DFT results

formula & symmetry & case & theory & result \\
\hline
MgPd5Ga2 & I4/mmm & lattice fixed to that of MgPd5Cd2 & r2SCAN & mean density of states in a window of roughly ±0.2 eV centred on EF 0.370 states/eV per atom; isotropic shear modulus μ (Hill approximation) 31.72 GPa; VRH Young's modulus 85.35 GPa; C11 136.9 GPa; C12 56.69 GPa; C13 82.82 GPa \\
ReSSe & R3m & - & WC & mean density of states in a window of roughly ±0.2 eV centred on EF 0.741 states/eV per atom; mean carrier speed at the Fermi energy 3.293 10⁵ m/s \\
TiCo3B2 & P6/mmm & - & vdW-DF2 & mean density of states in a window of roughly ±0.2 eV centred on EF 0.608 states/eV per atom; max. atomic spin moment ms 0.000 μ_B \\
Ti6CoPt & I4/mmm & - & AM05 & mean density of states in a window of roughly ±0.2 eV centred on EF 1.200 states/eV per atom \\